{"compound": "Ga2GeTe", "space_group": "I-42d, tetragonal", "method": "G₀W₀@r2SCAN (with r2SCAN's spin-orbit coupling added)", "smallest direct bandgap in single-shot GW (G₀W₀) with spin–orbit effects [eV]": 0.90, "smallest vertical gap minus band gap by single-shot GW including spin-orbit effects [eV]": 0.00}
{"compound": "strontium lanthanum selenide SrLa2Se4", "space_group": "I-42d, tetragonal", "method": "G₀W₀@r2SCAN (with r2SCAN's spin-orbit coupling added)", "smallest direct bandgap in single-shot GW (G₀W₀) with spin–orbit effects [eV]": 3.08, "smallest vertical gap minus band gap by single-shot GW including spin-orbit effects [eV]": 0.00}